First-principles data

According to r2SCAN+rVV10, a shorted capacitor of wurtzite Al0.67Sc0.33N (0001) on Pt(111) and under Ti(0001) (8 cation planes thick, ordered alloy with zigzag chains of the rarer cation, fcc Pt and hcp Ti strained to fit the film, single domain, polarized toward the top interface, at the interface that the polarization points toward) (remark: not checked against measurements; an electrode reconstructed; an interface reacted) has a N<sub>contacts</sub>/A for N(film)–Ti(electrode) of 54.3 per nm², a shortest contact distance between film N and electrode Ti atoms of 1.99 Å, a mean contact distance between the film's nitrogen and the electrode's titanium atoms of 2.09 Å, a N<sub>contacts</sub>/A for Al(film)–Ti(electrode) of 21.7 per nm², a shortest contact distance between film Al and electrode Ti atoms of 2.59 Å and a mean contact distance between the film's aluminum and the electrode's titanium atoms of 2.92 Å.